compound & symmetry & case & theory & remark & E_form [eV per atom] \\
\hline
rhombohedral Li2OsCl6 & R-3 & 2D slab, 1L & TM & doubtful: it includes the strain energy of another functional's geometry & -1.12 \\
monoclinic GaAlTe3 & Cc & - & PBEsol+D3(BJ) & doubtful: it includes the strain energy of another functional's geometry & -0.24 \\
tetragonal Co4CuGa5 & P4/mmm & - & PET-OMat-S (machine-learned potential) & - & -0.21 \\
orthorhombic Zr3HfTi2Ge2P & Amm2 & - & PET-OMAD-S (machine-learned potential) & - & -0.96 \\
orthorhombic ScAgTe2O8 & Cmmm & - & MACE-MPA-0+D3(BJ) (machine-learned potential) & - & -1.52 \\
tetragonal CaRhAsF & P4/nmm & - & hybrid DFT (HSE06) & doubtful: it includes the strain energy of another functional's geometry & -2.10 \\
orthorhombic ordered Cd0.75Mg0.125Zn0.125S0.75Se0.25 & Fmm2 & - & DFT (LDA) & - & -0.81 \\
monoclinic ordered ZrTe0.25S0.25Se1.5 & Pm & - & DFT (LDA) & doubtful: it includes the strain energy of another functional's geometry & -1.30 \\
orthorhombic ordered Ti2Ta0.5Nb0.5P & Amm2 & - & hybrid DFT (HSE06) & - & -0.92 \\
trigonal Hf2Ni3CuAl2 & P3m1 & - & DFT (r2SCAN) & - & -0.59 \\
rhombohedral ordered Ga0.375Al0.625Sb & R3m & - & DFT (r2SCAN) & - & -0.25 \\
rhombohedral ordered In0.5Ga0.5O & R-3m & - & DFT-PBEsol & - & -1.51 \\
tetragonal Ta12Os3Ru & I4/mmm & - & PET-OMat-S (machine-learned potential) & - & -0.27 \\
monoclinic ordered Hf1.5Zr0.5Ni3 & Cm & - & r2SCAN+rVV10 & - & -0.39 \\
hexagonal Mg3YZn3 & P63/m & - & DFT-PBEsol & - & -0.16 \\
tetragonal Sc4BiSe3 & I4/mmm & - & PET-OMat-S (machine-learned potential) & - & -1.29 \\
triclinic Gd2Co2B3C & P1 & - & DFT (r2SCAN) & - & -0.32 \\
tetragonal AgPd5InSb & I4mm & - & hybrid DFT (HSE06) & - & -0.47 \\
orthorhombic Mg4Co3RhSi2 & Amm2 & - & DFT (r2SCAN) & - & -0.25 \\
monoclinic GaAl2In2BP6 & Cm & - & hybrid DFT (HSE06) & - & -0.36 \\
tetragonal SrMgPt2Zn & I-4m2 & - & hybrid DFT (HSE06) & doubtful: it includes the strain energy of another functional's geometry & -0.81 \\
cubic MnSnNi6 & Fm-3m & - & PET-OMat-S (machine-learned potential) & - & -0.12 \\
orthorhombic Pd6MgIn & Cmmm & - & hybrid DFT (HSE06) & doubtful: it includes the strain energy of another functional's geometry & -0.63 \\
rhombohedral Zr3NbTe8 & R-3m & 2D slab, 1L & r2SCAN+D3(BJ) & - & -0.79 \\
monoclinic HgTlInPbBr4 & Cm & - & SevenNet-l3i5 (machine-learned potential) & doubtful: it relaxed to a cell whose proportions differ from the given one's by over 8% & -0.78 \\
tetragonal Sn4SbAs2 & I-42m & - & r2SCAN+D3(BJ) & - & 0.01 \\
orthorhombic FrPbBi & Imm2 & - & DFT-PBEsol & - & -0.26 \\
Al8P5Bi3 & Pm & - & hybrid DFT (HSE06) & - & -0.38 \\
orthorhombic ordered RbKCdSn0.5Si0.5 & Amm2 & - & PBEsol+D3 & - & -0.10 \\
monoclinic SnGe7Si4 & Pm & - & PET-OMAD-S (machine-learned potential) & - & 0.04 \\
tetragonal ordered CuS0.5Te0.5 & I-42d & - & BEEF-vdW & - & -0.12 \\
CsSrBr3 & R3c & - & DFT-PBEsol & - & -2.15 \\